First-principles data

According to DFT (r2SCAN), N on Si's site near the interface of pseudomorphic Si0.75Ge0.25 on Si(001) (7.2 Å into the Si from interface 1) (remark: one site in one model; the same calculation in HSE06 missed its lab check) has a 0/-1 trap level above the Si₀.₇₅Ge₀.₂₅ valence band edge of 0.41 eV.